Computed values

## Au(001)/Ta₂C(011̄1) stack
r2SCAN+rVV10 results
ideal work of separation (W_sep): 3.33 J m⁻²
work of adhesion (lesser of the work of separation and twice the metal surface energy): 2.79 J m⁻²
θc: 0 degrees
interfacial distance: 2.00 Å

## Bi₂Te₃(0001) (R3̄m)/YNbO₄(010) (C2/c) stack
r2SCAN+rVV10 results
separation work: 0.31 J m⁻²
minimum interfacial distance: 3.23 Å
dipole-induced potential shift at the interface: -0.22 eV

## ZrIr₃(100) (Pm3̄m)/CoGa₃(001) (P4₂/mnm) stack
r2SCAN+rVV10 results
separation work: 4.87 J m⁻²
minimum interfacial distance: 2.47 Å
work function of ZrIr₃ minus that of CoGa₃: 0.83 eV

## YNiBi(100) (F4̄3m)/Ca₄Al₆O₁₃(100) (I4̄3m) stack
r2SCAN+rVV10 results
separation work: 1.21 J m⁻²
minimum interfacial distance: 1.92 Å
dipole-induced potential shift at the interface: 2.16 eV

## Tb(101̄0) (P6₃/mmc)/CdS(110) (F4̄3m) stack
r2SCAN+rVV10 results
remark: this method failed a lab check: work of separation
separation work: 2.27 J m⁻²

## HfZrO₄(001) (P1̄) [baddeleyite (001)]/CaCO₃(101̄4) (R3̄c) stack
r2SCAN+rVV10 results
separation work: 1.36 J m⁻²
minimum interfacial distance: 2.13 Å
dipole-induced potential shift at the interface: 0.64 eV

## NaInS₂(101̄4) (R3̄m)/TlBiS₂(011̄2) (R3̄m) stack
r2SCAN+rVV10 results
separation work: 0.62 J m⁻²
minimum interfacial distance: 2.58 Å
dipole-induced potential shift at the interface: -0.69 eV

## Cd(0001)/BaWO₄(001) stack
r2SCAN+rVV10 results
remark: this method failed a lab check: a work of adhesion's change between two substrates
ideal work of separation (W_sep): 0.38 J m⁻²
work of adhesion (lesser of the work of separation and twice the metal surface energy): 0.38 J m⁻²
θc: 101 degrees

## Sr₂PdO₃(001) (Immm)/Y₂Si₂O₇(110) (C2/m) stack
r2SCAN+rVV10 results
separation work: 0.89 J m⁻²
minimum interfacial distance: 2.22 Å
dipole-induced potential shift at the interface: -1.83 eV

## YSi₂(103) (I4₁/amd)/LuPd(100) (Pm3̄m) stack
r2SCAN+rVV10 results
separation work: 2.66 J m⁻²
minimum interfacial distance: 2.31 Å
work function of YSi₂ minus that of LuPd: -0.14 eV

## P6/mmm ScB2(10-11) on Pm-3m Ti3InN(100)
r2SCAN+rVV10 results
separation work: 3.39 J m⁻²
minimum interfacial distance: 1.63 Å
work function of ScB₂ minus that of Ti₃InN: 0.12 eV

## TbAs(100) (Fm3̄m)/BaCeO₃(010) (Pnma) stack
r2SCAN+rVV10 results
remark: this method failed a lab check: work of separation
separation work: 0.97 J m⁻²

## P213 RuSi(110) on F-43m GaAs(110)
r2SCAN+rVV10 results
separation work: 1.85 J m⁻²
minimum interfacial distance: 2.34 Å
dipole-induced potential shift at the interface: 0.66 eV

## ZnIn₂Te₄(100) (I4̄)/SiSe₂(010) (Ibam) stack
r2SCAN+rVV10 results
separation work: 0.15 J m⁻²
minimum interfacial distance: 3.69 Å
dipole-induced potential shift at the interface: -0.13 eV

## P-3m1 Ge2Sb2Te5(0001) on P4mm BaTiO3(110)
r2SCAN+rVV10 results
separation work: 0.32 J m⁻²
minimum interfacial distance: 2.81 Å
dipole-induced potential shift at the interface: 0.05 eV

## BiOI(001) (P4/nmm)/ZnSe(100) (F4̄3m) stack
r2SCAN+rVV10 results
separation work: 0.35 J m⁻²
minimum interfacial distance: 3.24 Å
dipole-induced potential shift at the interface: -0.65 eV

## ThP(100) (Fm3̄m)/InF₃(112̄0) (R3̄c) stack
r2SCAN+rVV10 results
remark: this method failed a lab check: work of separation
separation work: 1.94 J m⁻²

## YH₂(111) (Fm3̄m)/YSi₂(103) (I4₁/amd) stack
r2SCAN+rVV10 results
separation work: 1.42 J m⁻²
minimum interfacial distance: 2.27 Å
work function of YH₂ minus that of YSi₂: -1.36 eV

## Ti₉Se₂(010) (Pbam)/Ba₄Sb₂O(001) (I4/mmm) stack
r2SCAN+rVV10 results
remark: this method failed a lab check: work of separation
separation work: 0.94 J m⁻²

## ZnGa₂O₄(110) (Fd3̄m)/Ag₂SeO₄(011) (Fddd) stack
r2SCAN+rVV10 results
separation work: 1.18 J m⁻²
minimum interfacial distance: 1.99 Å
dipole-induced potential shift at the interface: 1.09 eV

## Ni₃S₂(101̄1) (R32)/LaCuO₃(011̄2) (R3̄c) stack
r2SCAN+rVV10 results
separation work: 2.09 J m⁻²
minimum interfacial distance: 1.84 Å
work function of Ni₃S₂ minus that of LaCuO₃: -1.59 eV

## Zn(0001)/KBr(001) stack
r2SCAN+rVV10 results
remark: this method failed a lab check: a work of adhesion's change between two substrates
ideal work of separation (W_sep): 0.30 J m⁻²
work of adhesion (lesser of the work of separation and twice the metal surface energy): 0.30 J m⁻²
θc: 119 degrees

## I4/mmm Pt2Si(101) on P-3m1 CaO2H2(0001)
r2SCAN+rVV10 results
remark: this method failed a lab check: work of separation
separation work: 0.40 J m⁻²

## NaErS₂(101̄4) (R3̄m)/HgCdTe₂(100) (P4̄m2) [zincblende (110)] stack
r2SCAN+rVV10 results
separation work: 0.29 J m⁻²
minimum interfacial distance: 2.67 Å
dipole-induced potential shift at the interface: -0.25 eV

## Fm-3m MgSe(100) on P63/mmc WS2(0001)
r2SCAN+rVV10 results
separation work: 0.30 J m⁻²
minimum interfacial distance: 3.49 Å
dipole-induced potential shift at the interface: -0.13 eV

## Cmcm BaPdS2(110) on Pmn21 AgCd2GaS4(110)
r2SCAN+rVV10 results
separation work: 0.47 J m⁻²
minimum interfacial distance: 2.55 Å
dipole-induced potential shift at the interface: -1.35 eV

## AcBr₃(101̄0) (P6₃/m)/FeSi₂(010) (Cmce) stack
r2SCAN+rVV10 results
separation work: 0.37 J m⁻²
minimum interfacial distance: 2.59 Å
dipole-induced potential shift at the interface: 0.02 eV

## Ni₃P(110) (I4̄)/NiAl(110) (Pm3̄m) stack
r2SCAN+rVV10 results
separation work: 2.87 J m⁻²
minimum interfacial distance: 2.31 Å
work function of Ni₃P minus that of NiAl: -0.01 eV

## Ti(101̄0) (P6₃/mmc)/Ni₃Se₂(101̄1) (R32) stack
r2SCAN+rVV10 results
separation work: 3.34 J m⁻²
minimum interfacial distance: 2.40 Å
work function of Ti minus that of Ni₃Se₂: -0.72 eV

## CdS(110) (F4̄3m)/ThCl₄(101) (I4₁/amd) stack
r2SCAN+rVV10 results
separation work: 0.38 J m⁻²
minimum interfacial distance: 2.70 Å
dipole-induced potential shift at the interface: -0.46 eV

## P4/nmm PrSF(001) on I4/mcm SrS2(112)
r2SCAN+rVV10 results
separation work: 0.59 J m⁻²
minimum interfacial distance: 2.76 Å
dipole-induced potential shift at the interface: 0.67 eV

## FeAs₂(010) (Pnnm)/RbTbSe₂(101̄4) (R3̄m) stack
r2SCAN+rVV10 results
separation work: 0.43 J m⁻²
minimum interfacial distance: 2.46 Å
dipole-induced potential shift at the interface: 1.37 eV